We ran SevenNet-l3i5+D3(BJ) (machine-learned potential) on the (100) face of matlockite-type lanthanum oxychloride (thickness t = 8.3 Å) and found that its surface energy is 0.8 J/m2.

When a neutral indium-on-magnesium antisite defect (next to 2 In and 10 Mg) in Mg$_5$In (P$\bar{6}$2m) (36-atom host supercell) is calculated with DFT (PBEsol), the density of states within about 0.4 eV of the Fermi level is 0.390 states/eV per atom.

When a (110) film of Hf$_2$Au (ca. 9 Å thick) is calculated with DFT (PBE), the work function is 3.9 eV.

We ran DFT-LDA on bismuth replacing zinc (site 3 of 3) in Mg$_2$Zn$_3$Te$_5$ (Cm) (site fraction 1/9) (remark: doubtful: it includes the strain energy of another functional's geometry) and found that its substitution energy is 2.2 eV.

When the (010) face of GeSi$_4$C (Cm) (thickness t = 5.4 Å) is calculated with DFT-LDA, the work function is 5.1 eV.

We ran DFT (PBEsol) on the (110) face of beta-cobalt aluminide (thickness t = 6.0 Å) and found that its work function is 4.9 eV.

We ran HSE06 hybrid DFT on bismuth replacing germanium (site 1 of 3) in Ge$_3$SiO$_8$ (P2) (site fraction 1/6) (remark: doubtful: the run may have ended in a false, metastable or unconverged electronic or spin state) and found that its calculated widest gap near the Fermi level is 1.892 eV, its calculated gap between filled and empty levels is 0.000 eV, its net spin moment of the cell is 0.000 μB and its largest spin moment on one atom is 0.000 μB.

When Pb substituting for Sb (5-fold site) in Sb2SSeI2 (P21/m) (25% Pb) is calculated with PBE+D3(BJ), the lattice constant a is 8.825 Å, the lattice constant b is 4.032 Å, the lattice constant c is 10.29 Å, the mean distance from the doped site to its 5 nearest neighbours is 3.116 Å and the change in volume per atom is 2.274 %.

We ran r2SCAN meta-GGA on the (010) surface of NiAl3 (C2/m) (4.2 Å film) (remark: doubtful: it includes the strain energy of another functional's geometry) and found that its surface energy is 1.4 J/m2.

When Cd substituting for Zn in Hg2ZnTe3 (Cm) (1 in 5) is calculated with SCAN (remark: doubtful: it includes the strain energy of another functional's geometry), the substitution energy is 0.0 eV.

We ran HSE06 hybrid DFT on the (11$\bar{2}$0) face of InGa$_3$AlP$_5$ (R3m) (thickness t = 3.9 Å) and found that its calculated smallest direct gap is 2.837 eV.

We ran r2SCAN meta-GGA on Cd$_4$ZnS$_3$Se$_2$ (Cm) and found that its hole mass (harmonic mean over directions) is 0.358 m_e.

When iron replacing silicon in 2H-silicon carbide (site fraction 1/18) is calculated with DFT (PBE) (remark: doubtful: the cell isn't fully relaxed), the net spin moment of the cell is 2.397 μB and the largest spin moment on one atom is 2.105 μB.

When the (11$\bar{2}$0) face of InBP$_2$ (R3m) (thickness t = 3.6 Å) is calculated with PBE+D3(BJ), the ionization energy is 5.4 eV.

When a neutral missing silver atom (site 2 of 2) in Ag$_3$Cu$_3$Sn$_2$ (Pmm2) (-0.75% biaxial strain in the (100) plane of the ordered structure, 32-atom supercell, referenced to the pure elements) is calculated with DFT (PBE) (remark: doubtful: it includes the strain energy of another functional's geometry), the defect formation energy is -0.5 eV.

When the (101) face of ThCr2Si2-type BaRh$_2$As$_2$ (thickness t = 7.7 Å) is calculated with r2SCAN+rVV10, the density of states within about 0.2 eV of the Fermi level is 0.247 states/eV per atom.

When zinc metastannate (C2/m) is calculated with DFT-LDA, the mean electron mass is 0.22 m_e.

We ran DFT (PBEsol) on a neutral Pd vacancy in PtPdGeSi (Pmc21) (32-atom cell, from the pure elements) and found that its defect formation energy is 1.7 eV.

When the (110) face of MnFePdNi (P4mm) (thickness t = 3.8 Å) is calculated with DFT (PBEsol), the net moment is 2.0 μB/atom.

When the (010) surface of alpha-PbO2-type GeO2 (Pbcn) (13.5 Å film) is calculated with DFT (PBEsol), the electron affinity is 6.5 eV.

When Zn$_7$Ag (P$\bar{6}$m2) is calculated with vdW-DF-C09, the volume is 14 Å³/atom.

We ran r2SCAN meta-GGA on the (11$\bar{2}$0) face of Y$_2$ScAlO$_6$ (P$\bar{6}$m2) (thickness t = 3.5 Å) (remark: doubtful: it includes the strain energy of another functional's geometry) and found that its surface energy is 1.1 J/m2.

We ran DFT (PBE) on Cd$_6$Te$_5$Se (Cm) (remark: doubtful: it includes the strain energy of another functional's geometry) and found that its energy of formation is -0.5 eV/atom.

We ran DFT (PBE) on the (100) face of thallium gallium diselenide (I4/mcm) (thickness t = 3.9 Å) and found that its ionization energy is 5.5 eV.

When a neutral Ag-on-Cu antisite in CuAgBr2 (P-4m2) (32-atom cell) is calculated with PBE0, the calculated widest gap near the Fermi level is 2.684 eV and the calculated gap between filled and empty levels is 2.684 eV.

We ran DFT (PBE) on a neutral O vacancy (site 2 of 6) in InGaAl2O6 (Cm) (30-atom cell, from the pure elements) and found that its defect formation energy is 5.9 eV.

We ran DFT-LDA on a neutral missing tellurium atom (site 2 of 5) in a sheet of BiSb$_3$SeTe$_5$ (20-atom host supercell) (remark: doubtful) and found that its ionization energy is 4.8 eV.

When TiNbAl$_6$ (Cmmm) is calculated with DFT (PBEsol), the density is 4.020 g/cm³, the mean distance to the nearest neighbour is 2.694 Å, the lattice constant a is 5.401 Å, the lattice constant b is 8.574 Å, the lattice constant c is 5.399 Å and the mean distance from Nb to its 12 nearest neighbours is 2.815 Å.

When the (110) face of B1 cesium chloride (thickness t = 7.3 Å) is calculated with PBEsol+D3(BJ), the ionization energy is 5.2 eV. Experimentally, CsCl (Pm-3m) has an ionisation energy of 7.71 eV (photoelectric threshold).

When zinc replacing gallium in NaGaSi$_2$O$_6$ clinopyroxene (site fraction 1/4) is calculated with DFT (PBEsol), the net spin moment of the cell is 1 μB and the largest spin moment on one atom is 0.137 μB.

We ran DFT-LDA on Sn$_3$SSe$_5$ (P31m) (remark: without LO-TO splitting) and found that its top optical phonon is 283 cm-1.

We ran DFT-LDA on a sheet of tetragonal tin monoxide (layer count 1) and found that its ionization energy is 5.8 eV. Measurements on SnO (P4/nmm) find an ionisation energy of 4.65 eV (film, p-type, measured in air, photoelectron spectroscopy in air).